Simulation summary

[HSE06 ΔSCF on r2SCAN+rVV10 geometries] bare monoclinic HfO2(001), C atom (bonded to 3 H and Al; C-Al 1.95 Å) of intact adsorbed AlMe3, coverage 0.95 per nm² (remark: its lab check passed, but had no case like this; the surface is metastable, as it has a lower form; at best metastable, as a reacted form is lower): binding energy Eb of the carbon 1s level with respect to the vacuum level of the surface without adsorbates (calibrated to one measured line) = 288.50 eV
[r2SCAN ΔSCF on r2SCAN+rVV10 geometries] hydroxylated α-Al2O3(1-102) (4.1 terminal OH/nm², 4.1 bridging OH/nm²), C atom (bonded to 2 O and C, and to O of the surface) of intact adsorbed acetic acid, coverage 0.82 per nm² (remark: a bond of the surface opens): binding energy Eb of the carbon 1s level with respect to the vacuum level of the surface without adsorbates (calibrated to one measured line) = 294.60 eV
[HSE06 ΔSCF on r2SCAN+rVV10 geometries] bare β-Si3N4(0001), C atom (bonded to H and 2 C; C-C 1.36 to 1.42 Å; one of 2 alike) of intact adsorbed HfCp(NMe2)3, coverage 0.67 per nm² (remark: its lab check passed, but had no case like this; the surface is metastable, as it has a lower form; partly dissociated, with a bond stretched by over 18%; at best metastable, as a reacted form is lower): binding energy Eb of the carbon 1s level with respect to the vacuum level of the surface without adsorbates (calibrated to one measured line) = 289.96 eV
[r2SCAN ΔSCF on r2SCAN+rVV10 geometries] α-cristobalite SiO2(101) with 4.9 single silanols per nm², C atom (in C2H6OSSb; bonded to 3 H and C) of the adsorbed product of the step O-Sb(OEt)2* + H2S → O-Sb(OEt)(SH)* + EtOH (earlier: Sb(OEt)3 binds at O-H and loses OEt as EtOH), coverage 0.61 per nm² (remark: its lab check passed, but had no case like this; the product may have lower forms; less sure, as electrons probably drifted into a level that the hole pulls down): binding energy Eb of the carbon 1s level with respect to the vacuum level of the surface without adsorbates (calibrated to one measured line) = 290.30 eV
[HSE06 ΔSCF on r2SCAN+rVV10 geometries] hydroxylated m-ZrO2(-111) slab with 4.5 bridge-bonded OH per nm² of surface, C atom (in C12H10Co2O6; bonded to O and Co; one of 5 alike) of reacted dicobalt hexacarbonyl tert-butylacetylene (rearranged), coverage 0.75 per nm² (remark: its lab check passed, but had no case like this; other products may be lower; less sure, as electrons probably drifted into a level that the hole pulls down): binding energy Eb of the carbon 1s level with respect to the vacuum level of the surface without adsorbates (calibrated to one measured line) = 292.66 eV